First-principles data

ZrGaCd2 in I4/mmm / r2SCAN meta-GGA / volume per atom: 20 Å3/atom
C₇H₈S in P2₁, at 2 GPa / rVV10 (remark: doubtful: the cell isn't fully relaxed) / volume per atom: 9 Å3/atom
MgCd4S4Te in R3m, -1.2% uniaxial strain along [0001] / HISS / volume per atom: 26 Å3/atom
Mo₆Al₇ in R-3m, +1% uniaxial deformation along [0001] / r2SCAN+D3(BJ) / volume per atom: 15 Å3/atom